ωB97M-V//ωB97X-D3(BJ) predicts that the gas-phase dissociative electron attachment e⁻ + Mo(iPrCp)H2 → MoH2⁻ + iPrCp (remark: not checked against measurements) has a 0 K thermochemical threshold energy of 2.50 eV.

CCSD(T)//ωB97X-D3(BJ) predicts that the gas-phase dissociative electron attachment e⁻ + MoO(NH2) → MoO⁻ + NH2 (remark: not checked against measurements; some of this molecule's thresholds have a large triples correction; a ground state's spin is unsure) has a 0 K thermochemical threshold energy of 2.81 eV.

r2SCAN-D4//ωB97X-D3(BJ) predicts that the gas-phase ion-pair formation e⁻ + CoCl2(PH3) → CoCl(PH3)⁺ + Cl⁻ + e⁻ (remark: not checked against measurements) has a 0 K thermochemical threshold energy of 7.70 eV.

B2GP-PLYP-D3(BJ)//ωB97X-D3(BJ) predicts that the gas-phase dissociative electron attachment e⁻ + ZnH(tBu) → Zn(tBu) + H⁻ (remark: not checked against measurements) has a 0 K thermochemical threshold energy of 2.57 eV.